Simulation summary

a free-standing (101) film of 5 cation layers cut from tetragonal (P42/nmc) HfO2, indexed on a 3.6 × 3.6 × 5.2 Å cell, with 2 × (O replaced by NH) on each face per 45 Å² cell
functional: r2SCAN+rVV10
remark: not checked against measurements
energy of the crystal that it was cut from relative to the bulk monoclinic (P21/c) phase: 127.8 meV per cation

free-standing (001) slab of polar orthorhombic (Pca21) ZrO2 with 2 cation layers, polar axis: c, positive face: 1 F⁻ added per cell, negative face: 1 × (O → F) per cell, cell area: 27 Å², face labels: by as-cut polarization
functional: r2SCAN+rVV10
remark: not checked against measurements
energy of the crystal that it was cut from relative to the bulk monoclinic (P21/c) phase: 34.8 meV per cation

free-standing (111) slab of polar orthorhombic (Pca21) Hf0.5Zr0.5O2 with 5 cation layers, P ∥ c, alternating Hf/Zr planes, 1 H2O(ads)/45 Å² on each face
functional: r2SCAN+rVV10
remark: not checked against measurements
energy of the crystal that it was cut from relative to the bulk monoclinic (P21/c) phase: 38.7 meV per cation